Calculated properties

Crystal, Symmetry, Case, Method, Remark, Result
monoclinic Nb2CrSe4 (niobium chromium selenide), C2/m, uniaxial [100] strain of +2%, r²SCAN, doubtful, DOS within ~0.2 eV of EF 0.764 states/eV per atom; E_strain 3.029 meV atom⁻¹; uniaxial stress (tension positive) 2.631 GPa
orthorhombic YPt intermetallic, Pnma, fixed YNi cell, r²SCAN, -, DOS within ~0.2 eV of EF 0.524 states/eV per atom